First-principles data

ωB97M-V//ωB97X-D3(BJ) run on gaseous IrCp(NCMe), name: (acetonitrile)(cyclopentadienyl)iridium finished: energy of the relaxed cation relative to the cation at the neutral geometry = -0.26 eV
ωB97M-V//ωB97X-D3(BJ) run on gaseous Si2H5(NiPr2), name: (diisopropylamino)disilane finished: energy of the relaxed cation relative to the cation at the neutral geometry = -0.32 eV
ωB97M-V//ωB97X-D3(BJ) run on gaseous GeH2(OH), name: dihydrido(hydroxo)germanium finished: energy of the relaxed cation relative to the cation at the neutral geometry = -1.05 eV, anion energy change on optimisation from the neutral molecule's geometry = -0.72 eV
ωB97M-V//ωB97X-D3(BJ) run on gaseous SiH2(OiPr), name: dihydrido(isopropoxo)silicon finished: energy of the relaxed cation relative to the cation at the neutral geometry = -1.09 eV, anion energy change on optimisation from the neutral molecule's geometry = -0.73 eV
ωB97M-V//ωB97X-D3(BJ) run on gaseous ZnEt(tBu), name: (tert-butyl)(ethyl)zinc finished: energy of the relaxed cation relative to the cation at the neutral geometry = -0.54 eV
ωB97M-V//ωB97X-D3(BJ) run on gaseous BH2(SiMe3), name: (trimethylsilyl)borane finished: E(cation, rearranged minimum) − E(cation, neutral geometry) = -1.49 eV, anion energy change on optimisation from the neutral molecule's geometry = -0.21 eV
ωB97M-V//ωB97X-D3(BJ) run on gaseous Sn(SH)4, name: tetrakis(sulfanyl)tin finished: energy of the relaxed cation relative to the cation at the neutral geometry = -0.78 eV, anion energy change on optimisation from the neutral molecule's geometry = -1.19 eV
ωB97M-V//ωB97X-D3(BJ) run on gaseous BCl(NH2)2, name: diaminochloroborane finished: energy of the relaxed cation relative to the cation at the neutral geometry = -0.15 eV